Sr₂PdZn₃Ga₄ (C222) was studied in DFT (r2SCAN), where its DOS within ~0.4 eV of EF equals 0.387 states/eV per atom. Ag₇CuAu (Cm) was studied in DFT (r2SCAN), where its calculated density equals 11.21 g cm⁻³, its mean nearest-neighbour distance equals 2.775 angstrom, its lattice parameter along the a axis equals 9.617 angstrom, its cell parameter along the b axis equals 2.923 angstrom, its c-axis length equals 11.69 angstrom and its angle between the a and c axes of the conventional cell equals 113.7 °. Within DFT (r2SCAN), the V_{Ga}⁰ defect (next to 2 As, 1 P and 1 Sb) in Ga₆PAs₄Sb (Pm) (24-atom supercell, referenced to the pure elements) (remark: doubtful) is found to have a defect formation enthalpy ΔHf of 3.0 eV. Within hybrid DFT (HSE06), Ir₃CuAl₄(110) (P4/mmm) (10.5-Å-thick slab) is found to have a theoretical VBM–CBM gap of 0.0 eV. The V_{Sr}⁰ defect in SrAl (Cmcm) (32-atom host supercell) was studied in hybrid DFT (HSE06), where its DOS within ~0.4 eV of EF equals 0.583 states/eV per atom. FePd₃Ni₄ (I4/mmm) was studied in DFT-PBEsol, where its DOS within ~0.4 eV of EF equals 1.080 states/eV per atom, its spin polarisation near the Fermi level equals -47.67 % and its max. atomic spin moment ms equals 3.014 μ_B. Within DFT (r2SCAN), Ti₃VCN₃(112̄0) (R3m) (4.4-Å-thick slab) is found to have a theoretical VBM–CBM gap of 0.0 eV. Y₄Se₅Te (C2/m) was studied in optB88-vdW, where its theoretical energy separation between the highest filled and lowest empty states equals 0.172 eV. Within hybrid DFT (HSE06), Ta₆WMo₅(001) (Immm) (6.8-Å-thick slab) is found to have an E_vac − EF of 4.8 eV. Within MS0, the V_{Sr}⁰ defect in Sr₂LuNbO₆ double perovskite (40-atom host supercell) is found to have a net spin magnetisation per cell of 2 μ_B and a max. atomic spin moment ms of 0.250 μ_B. Hf₄InSn(101) (P4/mcc) (6.5-Å-thick slab) was studied in DFT-PBEsol, where its E_vac − EF equals 3.9 eV. Fe₃PtNi₂(110) (P4/mmm) (5.5-Å-thick slab) was studied in HSEsol, where its DOS within ~0.2 eV of EF equals 0.386 states/eV per atom and its max. atomic spin moment ms equals 3.473 μ_B.